Simulation summary

Compound & Functional & Thermal ionization energy of the first trapped electron [eV] & First-electron relaxation energy [eV] & Effective Hubbard U of the defect [eV] & E_bind [eV] \\
\hline
fourfold-coordinated vacancy adjacent to one Mg dopant in polar HfO2 at Δμ(O) = −2 eV & r2SCAN (Freysoldt) & 1.71 & 1.12 & 0.350 & 1.21 \\